Calculated properties

Crystal, Space group, Case, Method, Result
CoIr3Si2, Pmc2_1, "neutral iridium-site vacancy (next to 8 Ir and 5 Si), supercell size: 24 atoms", HSEsol, density of states within about 0.4 eV of the Fermi energy 0.302 states/eV per atom; DOS spin polarization near EF 7.60 %; net spin magnetic moment per cell 7.437 Bohr magnetons; highest spin moment of any atom 2.139 Bohr magnetons
AlHf2Si2, Immm, -, DFT (PBEsol), lowest optical phonon frequency at Γ (imaginary shown as negative) 91.95 cm-1